crystal	space group	system	method	result
YFeSi2	P21/m	(001) surface, Si-terminated, with Y beneath	DFT-r2SCAN	moment within spheres of topmost atoms (Fe) 0.73 μB
Pb0.371Ge0.629Te	R3m	configurationally random alloy	r2SCAN+rVV10	formation energy -0.18 eV per atom
Ag2CuSnSe4	I-4	(001) surface, terminated by half a plane of Se, with AgSn beneath	r2SCAN+rVV10	work function 5.81 eV
Heusler Pd2TiSn	Fm-3m	(100) surface, terminated by half a plane of Pd, with TiSn beneath	DFT-r2SCAN	work function 4.43 eV